First-principles data

orthorhombic Ru₂Si (Pnma), Ru-rich by 0.2 at.% by PBEsol + dilute-defect thermodynamics (remark: the same calculation in r2SCAN missed its lab check on diffusion in compounds) -> effective activation energy at 300 °C of diffusion by the Ru vacancy, formation plus migration (along c) 4.00 eV, effective activation energy at 300 °C of diffusion by the Si vacancy, formation plus migration (along c) 4.47 eV, effective activation energy at 300 °C of diffusion by the Ru interstitial, formation plus migration (along c) 4.48 eV